Simulation summary

Formula & Symmetry & Case & Theory & Remark & Formation energy per atom [eV per atom] \\
\hline
TiNbO4 & Cmmm, no. 65 & - & MACE-MPA-0 (machine-learned potential) & - & -2.9 \\
TaVN2 & P-6, no. 174 & - & AM05 & doubtful: it includes the strain energy of another functional's geometry & -1.1 \\
Ta2WTiSi4 & Pmm2, no. 25 & - & PBEsol & doubtful: it includes the strain energy of another functional's geometry & -0.3 \\
CrReS4 & P2/m, no. 10 & - & PBEsol & - & -0.6 \\
Sr2SnZrO6 & Fm-3m, no. 225 & - & PBE & - & -2.8 \\
AgInPBr & P2/m, no. 10 & - & PBEsol+D3(BJ) & doubtful: it includes the strain energy of another functional's geometry & -0.2 \\
ErZr2NbNi8 & R3m & - & PBE & - & -0.3 \\
ordered Si0.5Ge0.5 & P63/mmc, no. 194 & - & rVV10 & doubtful: it includes the strain energy of another functional's geometry & 0.4 \\
BeSiCSe & - & sheet & PET-MAD-S 1.6 (machine-learned potential) & - & 0.3 \\
WNbTe4 & P-6m2, no. 187 & - & rev-vdW-DF2 & - & -0.2 \\
Mg3SSe2 & P3m1, no. 156 & - & r2SCAN & doubtful: it includes the strain energy of another functional's geometry & -1.5 \\
IrCoNi2Si4 & Pm, no. 6 & - & MACE-MPA-0 (machine-learned potential) & - & -0.6 \\
CdIBr & P4/nmm, no. 129 & - & PBE & - & -0.5 \\
Hf4Al2CN & P-3m1 & - & PBE & - & -0.9 \\
BaNi2GePb & I4mm, no. 107 & - & PBE & - & -0.3 \\
TiIr2NiSi4 & Pm, no. 6 & - & PBEsol & - & -0.5 \\